DFT results

Task: estimate the hybrid DFT (HSE06) result for interstitial O near the interface of SiO2 on the polar faces of Al0.25Ga0.75N (0.4 Å into the amorphous SiO2 from interface 2, the N face, (000-1), of Al0.25Ga0.75N against SiO2, bonded to 1 N + 1 Si at charge +1, bonded to 1 Al + 1 Ga + 1 Si at charge -2) (remark: one site in one model; this method missed its lab check).
Answer: isotropic hyperfine coupling constant A_iso of the 14N nucleus with the most spin density, charge state -1 35.7 MHz